Simulation summary

| compound | system | method | remark | base-10 logarithm of the per-site reverse rate constant in s⁻¹ at 300 °C and unit coverages |
|---|---|---|---|---|
| the reaction O2* → 2 O* on Rh(211) precovered with 1.7 (MeCp) per nm² | 1.78 nm² cell | harmonic transition-state theory on optB88-vdW//rev-vdW-DF2 | the same calculation in rev-vdW-DF2 missed its lab check on clean surfaces' barriers; the layer has a lower arrangement that the search missed; counts from the reactant's rearranged layer; the top may be too high, as its layer is in a higher form than the reactant's | -8.1 |